First-principles data

## diamond cubic Si, (Au_Si–In_Si) defect complex, charge 0, spin 1, about C3v symmetry, nucleus: In with 3 Si at 2.54 Å and 1 Au at 2.75 Å, part of the defect, 2.75 Å from the atom with the most spin
r2SCAN on HSE06 geometries results
remark: the ground state is unsure; the isotropic part lacks core polarization; in a test radical the isotropic part was over 25% off the all-electron value
¹¹⁵In isotropic hyperfine constant: -56.3 MHz
¹¹⁵In dipolar hyperfine coupling T (A∥ = A_iso + 2T): -4.30 MHz

## reaction Ru(cod)(CO)3* → Ru(CO)3* + cod* on Ru(0001) precovered with 10.1 H per nm², 1.59 nm² cell, cod: 1,5-cyclooctadiene
harmonic transition-state theory on RPBE//rev-vdW-DF2 results
remark: a bond is so stretched that an adsorbate may be little more than its pieces; a ligand is bound by another atom than usual; the search may have missed a lower arrangement of the layer; only an estimate, as no saddle converged; may be too fast, as any rise to the separated fragments isn't counted
log10(k_f/s⁻¹) at 200 °C: -9.8
log10(k_f/s⁻¹) at 300 °C: -5.5
log10(k_f/s⁻¹) at 400 °C: -2.5

## cubic Pt (Fm-3m, No. 225), (5 -1 1) facet, unreconstructed (100) vicinal
LDA on rescaled PBEsol geometries results
remark: not checked against measurements
work function: 5.9 eV

## CHCC(O)CHCHCC(ads) on Rh(100)
r2SCAN+rVV10//rev-vdW-DF2 results
remark: the same calculation in rev-vdW-DF2 missed its lab check
formation energy E_f with respect to gaseous CH4, H2O and H2: 8.13 eV

## amorphous TaB2 with one added Zr atom, seeded in the largest open-volume sites and relaxed, site-averaged
r2SCAN results
remark: a learned potential made the glass
Bader charge of Zr at the saddle point of the lowest-barrier hop: 1.42 e
V_B(Zr) at the TS of the lowest-E_a hop: 12.9 Å3
on-site magnetic moment of zirconium at the saddle point of the lowest-activation-energy hop: 0 Bohr magnetons
NN distance of Zr (saddle point, lowest-barrier hop): 2.25 Å

## cubic CdTe (F-43m, No. 216), isotropic in-plane tensile strain, (110) orientation, out-of-plane lattice spacing optimized
r2SCAN results
remark: past the first instability in r2SCAN
bond distance r_Cd–Te (bond with the largest elongation, ε_biaxial = 12%): 3.116 Å
bond distance r_Cd–Te (bond with the largest elongation, ε_biaxial = 14%): 3.189 Å
bond distance r_Cd–Te (bond with the largest elongation, ε_biaxial = 16%): 3.273 Å
bond distance r_Cd–Te (bond with the largest elongation, ε_biaxial = 18%): 3.368 Å

## one Zr atom filling a single Al vacancy 4.2 Å beneath the Al/Ni-terminated (110) facet of NiAl
rev-vdW-DF2 results
remark: this method missed its lab check on pure metals
substitution energy E_sub (Zr on the Al site, elemental solid reference states): 1.00 eV

## Zn and Sn co-doped wurtzite AlN (4.17% and 4.17% of cation sites, respectively), zero stress, single Al44Zn2Sn2N48 SQS, homogeneous polarization switching via the nonpolar h-BN-like phase
HSE06 on r2SCAN+rVV10 geometries results
remark: not checked against measurements
ferroelectric switching energy barrier: 247.0 meV per formula unit

## orthorhombic ReAl6 (Cmcm, No. 63), Al-rich by 0.2 at.%
RPBE + transition-state theory with r2SCAN vibrations results
remark: the same calculation in r2SCAN missed its lab check on diffusion in compounds; a lower path may exist; may not be converged with the cell's size
E_a of the net-transport (non-tracer) diffusivity of Re along b at 300 °C: 4.01 eV
log10 D_Re (cm²/s) at 100 °C, ∥ b, net transport, not tracer: -56.5
log10 D_Re (cm²/s) at 300 °C, ∥ b, net transport, not tracer: -37.6
log10 D_Re (cm²/s) at 400 °C, ∥ b, net transport, not tracer: -32.4

## adsorbed SiH(CH3)3 on Mo(110) with preadsorbed F at 10.7 atoms/nm², lateral cell area: 1.12 nm²
rev-vdW-DF2 results
remark: this method missed its lab check on clean surfaces; the layer rearranges into a higher form than its reference, and a lower one may exist; the layer has a lower arrangement that the search missed
adsorption energy (negative values indicate binding): -1.12 eV

## MoO2Br2 on Si-terminated Mo3Si(110) with 11.8 O atoms per nm² preadsorbed, lateral cell area: 1.35 nm²
optB88-vdW//rev-vdW-DF2 results
remark: the same calculation in rev-vdW-DF2 missed its lab check on clean surfaces; the surface itself rearranges; the layer rearranges into a higher form than its reference, and a lower one may exist; the layer has a lower arrangement that the search missed
adsorption energy (negative values indicate binding): -2.30 eV

## α-cristobalite SiO2(101) terminated by 4.9 non-geminal single silanol groups per nm², reaction O-SiHMe(OEt)* + O3 → O-SiMe(OEt)(OOOH)* (oxidant's insertion; following O-H* + SiHMe(OEt)2 → O-SiHMe(OEt)* + EtOH; the grafted Si is bonded to one O of the surface), lateral cell area of 1.63 nm²
ωB97M-V//r2SCAN+rVV10 results
remark: not checked against measurements
binding energy before reaction (negative if bound): -0.28 eV
reaction energy relative to the separated reactants: -4.11 eV
E(product, best site found) − E(separated reactants): -4.23 eV

## one Cl atom on free-standing monolayer 1H-WSe2 with one Se vacancy in the upper face, where it lands from above
rev-vdW-DF2 on r2SCAN+rVV10 geometries results
total magnetic moment: 1 Bohr magnetons

## Ni_Ti defect at a depth of 2.8 Å in Si/Ti-terminated C54-TiSi2(131), lattice constants ordered a < b < c
rev-vdW-DF2 results
vertical position of Ni above the clean surface's outermost atoms: -3.10 Å
Δr(Ni) relative to the lattice site: 0.29 Å
shortest Ni–Si distance: 2.42 Å
QTAIM charge of Ni: -0.26 e
maximum host-atom displacement Δr_max: 0.31 Å

## β-Ga2O3 (C2/m, No. 12), Br_O, charge +2, spin 1/2, on the O site with 3 Ga at a mean 1.91 Å, about C1 symmetry, nucleus: O with 3 Ga at 1.85 to 1.92 Å, 2.82 Å from the atom with the most spin
HSE06 results
remark: this charge is never the stable one
l = 1 component of the spin population in the atom's PAW sphere: 0.024 electrons

## (0001) β-Si3N4 bearing 6.0 Si-H bonds and 6.0 NH groups per nm², etch step (*N)2(*NH)SiH + HF(g) + HF(g) → (*N)(*NH)SiHF + *NH + HF(g) (HF breaking the Si-N back bond (to *N), with a second HF as the proton's relay), 1.50 nm² slab model
HSE06-D3(BJ)//r2SCAN+rVV10 results
calculated HOMO–LUMO gap of the thin slab before the step, including surface states: 4.92 eV
highest occupied level of the slab relative to the vacuum level before reaction: -5.74 eV
slab LUMO energy vs. vacuum before the reaction step: -0.82 eV
calculated band gap E_g of the thin slab after reaction (surface states included, any gas-phase product removed): 4.95 eV
E_HOMO of the reacted slab (E_vac = 0, any gas product removed): -5.80 eV
vacuum-aligned lowest unoccupied level of the product slab, free of gaseous products: -0.86 eV

## lanthanum- and yttrium-doped Pca2_1 Hf0.5Zr0.5O2 with the two dopants on 6.25% and 6.25% of the cation sites respectively and 3.12% of the O sites vacant for charge compensation, relaxed lattice parameters and positions (zero stress), one Hf14Zr14La2Y2O62 SQS, no configurational averaging
HSE06 results
remark: not checked against measurements
bulk modulus (Voigt–Reuss–Hill average): 195 GPa
shear modulus (Voigt–Reuss–Hill average): 89 GPa

## Li+Al co-substituted rocksalt ZnO (cation-site fractions: 8.33% Li, 8.33% Al), relaxed lattice parameters and positions (zero stress), one Zn40Li4Al4O48 SQS, no configurational averaging
HSE06 on r2SCAN+rVV10 geometries results
remark: not checked against measurements
highest occupied level relative to that of the wurtzite phase, aligned at the anions: -0.17 eV
CBM offset from the wurtzite phase with alignment at the anions: 0.40 eV

## free-standing rutile (P42/mnm) TiO2(110) slab with 6 cation layers, 2×1 cell, bare faces, 2 neodymium in place of titanium and 1 oxygen vacancy per 38 Å² cell, dopants in the first cation layer from the surface
r2SCAN+rVV10 results
remark: not checked against measurements
mean bond-vector displacement upon doping in cation plane 1 from the face nearest the dopants: 1.30 Å
mean bond-vector displacement upon doping in cation plane 2 from the face nearest the dopants: 0.28 Å
mean bond-vector displacement upon doping in cation plane 3 from the face nearest the dopants: 0.07 Å
mean bond-vector displacement upon doping in cation plane 4 from the face nearest the dopants: 0.03 Å
mean bond-vector displacement upon doping in cation plane 5 from the face nearest the dopants: 0.01 Å
mean bond-vector displacement upon doping in cation plane 6 from the face nearest the dopants: 0.01 Å

## amorphous multicomponent oxide with In, Ga and Zn cations in a mole ratio of 4:1:1, O atom (bonded to 3 In; 1.81 Å from the defect) at interstitial H (charge -1; as a hydroxyl; nearest metals In at 2.6 Å, In at 2.7 Å, In at 2.7 Å, In at 3.0 Å and In at 3.1 Å)
r2SCAN results
remark: such values missed their lab check; a learned potential made the glass; it may ionize in a larger cell; metals trap two of the electrons, and in HSE06 such forms are almost never as stable as charge +1
¹⁷O C_Q: 3.71 MHz
quadrupole asymmetry parameter η: 0.80

## Ba in place of Al at the 180° domain wall on (11-20) in wurtzite AlN, the armchair inversion boundary, charge -1, one defect per 107 Å² of wall
LDA on r2SCAN+rVV10 geometries results
remark: not checked against measurements; uncorrected for its images' field, which can attract the wall
absolute value of the defect energy difference between the two domains: 0.000 eV

## gaseous BCl2(NEtMe), name: dichloro(ethylmethylamino)borane
G0W0@ωB97X-D3(BJ)//ωB97X-D3(BJ) results
remark: not checked against measurements
BE of occupied level 15 (levels counted from the highest, degeneracies grouped): 20.7 eV
BE of occupied level 16 (levels counted from the highest, degeneracies grouped): 22.5 eV
BE of occupied level 17 (levels counted from the highest, degeneracies grouped): 24.4 eV
BE of occupied level 18 (levels counted from the highest, degeneracies grouped): 25.0 eV
BE of occupied level 19 (levels counted from the highest, degeneracies grouped): 25.7 eV
BE of occupied level 20 (levels counted from the highest, degeneracies grouped): 28.8 eV

## c-SrTiO3:Cl (Pm-3m) with Cl_O on 2.08% of O sites, 1.0×10²¹ cm⁻³, neutral dopants arranged periodically, fixed undoped r2SCAN cell, without spin-orbit interaction
LAK on r2SCAN geometries results
remark: the same calculation in HSE06 missed its lab check; forms that distort the whole host were lower
calculated ΔE_g (undoped host, same electron density, jellium background): 0.090 eV
m*_opt (undoped host + jellium, same electron concentration): 0.772 mₑ
bare free-carrier plasmon energy of the impurity-free host with the same number of added electrons in jellium: 1.37 eV

## amorphous Ti47N33O20 with one added Zn atom, seeded in the largest open-volume sites and relaxed, site-averaged
RPBE on r2SCAN geometries results
remark: the same calculation in r2SCAN missed its lab check; a learned potential made the glass; the glass settled further at some sites; single hops understate the barrier to diffusion
lowest hopping barrier (single jump): 1.06 eV
transition-state solution energy for the easiest hop, relative to bulk zinc: 2.63 eV

## amorphous In-Ga oxide (In:Ga = 1:2), O atom (of a hydroxyl; neighbours Ga at 2.03 Å (which has 5 O), Ga at 2.03 Å (5 O), In at 2.15 Å (6 O); H at 0.971 Å; 0.97 Å from the defect) at an O vacancy holding two H (charge +2; as one H on metal and a hydroxyl; the missing O was bonded to 2 In and 1 Ga; nearest metals Ga at 1.9 Å, In at 2.7 Å, Ga at 3.0 Å, Ga at 3.2 Å and In at 3.4 Å)
r2SCAN results
remark: not checked against measurements; a learned potential made the glass; without the cell's charged background, about 0.2 eV higher per unit of positive charge; with the core hole its sign may differ
O 1s BE shift (initial state only) vs. mean O BE of the defect-free film: 0.96 eV
initial-state ΔBE(O 1s) vs. the same atom without the defect: 1.52 eV

## wurtzite GaN (P63mc), Al on Ga's site next to Li on Ga's site, charge -1, spin 1/2, about C1 symmetry, nucleus: Ga with 4 N at 1.93 to 1.97 Å, 1.94 Å from the atom with the most spin
HSE06 results
C_Q(⁶⁹Ga): 15.8 MHz
η: 0.28
Voronoi spin population of the atom: -0.006 electrons
spin-up minus spin-down s occupation in the atom's PAW sphere: -0.005 electrons
l = 1 component of the spin population in the atom's PAW sphere: -0.011 electrons
d contribution to the site's PAW-sphere spin magnetisation: 0.008 electrons

## Ni3Si (Pm-3m), In on Si's site
RPBE on r2SCAN geometries results
remark: not checked against measurements
In impurity formation energy, referenced to bulk In and bulk Si: 1.96 eV

## zinc at the coincidence-lattice interface between the (001) faces of W and TiN, 0.80 nm² of interface per solute atom, surface cell ratio 8:9, relative rotation 45°, residual TiN strain -0.2% / -0.2%
r2SCAN results
remark: not checked against measurements; an idealized interface, with no sites tried inside the TiN
solute free-surface segregation energy, W fracture surface vs bulk W substitutional site (negative if favourable): -2.81 eV

## Ge(110) with a full layer of F, one on each top Ge atom, etch step F(g) → F (on its neighbour Ge), with the surface's Ge-Ge parted (the first reaction of F• near the Ge-Ge chain bond of (*Ge)(*GeF)2GeF), A = 1.36 nm² per surface cell
HSE06-D3(BJ)//r2SCAN+rVV10 with a ωB97M-V cluster correction results
remark: not checked against measurements
reaction energy from the separated reactants to the product: -2.86 eV

## gaseous CuCp(PMe3), name: (cyclopentadienyl)(trimethylphosphine)copper
G0W0@ωB97X-D3(BJ)//ωB97X-D3(BJ) results
remark: not checked against measurements
BE of occupied level 1 (levels counted from the highest, degeneracies grouped): 7.0 eV
BE of occupied level 2 (levels counted from the highest, degeneracies grouped): 8.4 eV
BE of occupied level 3 (levels counted from the highest, degeneracies grouped): 9.0 eV
BE of occupied level 4 (levels counted from the highest, degeneracies grouped): 9.5 eV
BE of occupied level 5 (levels counted from the highest, degeneracies grouped): 10.7 eV
BE of occupied level 6 (levels counted from the highest, degeneracies grouped): 12.1 eV

## solid Fe(C7H9O)(C5H5) (C7H9O has SMILES CC(O)c1cc[cH-]c1), 8 formula units per primitive cell of the I41cd molecular crystal
PBE0-D4//rev-vdW-DF2 results
remark: the same calculation in rev-vdW-DF2 missed its lab check on differences between like compounds
static sublimation energy without vibrational contributions: 100.8 kJ mol⁻¹
latent heat of sublimation at 298 K, estimated by subtracting 2RT from the static energy: 95.8 kJ mol⁻¹
van der Waals (D4) contribution to the static-lattice sublimation energy: 88.7 kJ mol⁻¹

## bare TiN(100), Si atom (in SiH3; bonded to 3 H, and to N of the surface) of the adsorbed product of the step Si2H6 → SiH3* + SiH3*, coverage 0.86 per nm²
r2SCAN ΔSCF on r2SCAN+rVV10 geometries results
remark: not checked against measurements; the product may have lower forms
vacuum-referenced Si 2p3/2 binding-energy shift (work function of the adsorbate-free surface added) vs. gas-phase Si2H6 (Si bonded to 3 H and Si): -2.05 eV
ΔBE_initial(Si 2p3/2) vs Si bonded to 3 H and Si in gas-phase Si2H6 (adsorbate-free surface WF added): 0.45 eV
screening contribution to the Si 2p3/2 binding energy shift with respect to Si bound to 3 H and Si in gaseous Si2H6 (adsorbate-free surface work function added): -2.50 eV